Computed values

Within r²SCAN-D4//ωB97X-D3(BJ), the gas-phase ion-pair formation e⁻ + V(OiPr)3 → V(OiPr)2⁻ + OiPr⁺ (rearranged) + e⁻ (remark: not checked against measurements) is found to have a thermochemical threshold energy at 0 K of 9.09 eV. the gas-phase dissociative electron attachment e⁻ + MoCp(CO) → MoCp⁻ + CO was studied in CCSD(T)//ωB97X-D3(BJ) (remark: not checked against measurements; some of this molecule's thresholds have a large triples correction; a ground state's spin is unsure), where its thermochemical threshold energy at 0 K equals 1.16 eV.